{"formula": "Y3PdZn2Al3", "sg": "P-62m, #189", "xc": "MS-B86bl", "formation energy per atom [eV per atom]": -0.66}
{"formula": "MnAc2O4", "sg": "I4/mmm, #139", "xc": "PBEsol", "formation energy per atom [eV per atom]": -2.81}
{"formula": "Nb3Co4Ge4", "sg": "Immm, #71", "xc": "HSE06", "formation energy per atom [eV per atom]": -0.20}
{"formula": "La3Cu4Sn4", "sg": "I-43m, #217", "xc": "MS1", "remark": "doubtful: it includes the strain energy of another functional's geometry", "formation energy per atom [eV per atom]": -0.46}
{"formula": "Ti6AlSn", "sg": "Pmm2", "xc": "r2SCAN", "formation energy per atom [eV per atom]": -0.30}
{"formula": "Rb2Sc2As2S", "sg": "I4/mmm", "xc": "PBEsol", "formation energy per atom [eV per atom]": -1.08}
{"formula": "CaSn4Se5", "sg": "R-3m, #166", "xc": "r2SCAN", "formation energy per atom [eV per atom]": -0.77}
{"formula": "MnCu2Ga", "sg": "Fm-3m, #225", "case": "Fm-3m starting geometry", "xc": "LDA", "formation energy per atom [eV per atom]": 0.06}
{"formula": "La2Y3ScS9", "sg": "P3m1, #156", "xc": "r2SCAN", "formation energy per atom [eV per atom]": -2.28}
{"formula": "AgZn5", "sg": "Cmmm, #65", "xc": "SOGGA", "formation energy per atom [eV per atom]": -0.01}
{"formula": "Cu2TiSeTe2", "sg": "Cmc21, #36", "xc": "PBEsol", "formation energy per atom [eV per atom]": -0.39}
{"formula": "CrPS2", "sg": "C2/m", "xc": "r2SCAN+rVV10", "remark": "doubtful: it includes the strain energy of another functional's geometry", "formation energy per atom [eV per atom]": -0.37}
{"formula": "GeCl3F3Si", "sg": "C2/m, #12", "xc": "r2SCAN+D3(BJ)", "formation energy per atom [eV per atom]": -1.86}
{"formula": "MgSnSb2", "sg": "I-42d, #122", "xc": "HSE06", "remark": "doubtful: it includes the strain energy of another functional's geometry", "formation energy per atom [eV per atom]": -0.21}
{"formula": "YAg5", "sg": "C2/m, #12", "xc": "TM", "remark": "doubtful: it includes the strain energy of another functional's geometry", "formation energy per atom [eV per atom]": -0.08}
{"formula": "PtNb2Te6", "sg": "C2/m", "xc": "r2SCAN+D3(BJ)", "formation energy per atom [eV per atom]": -0.48}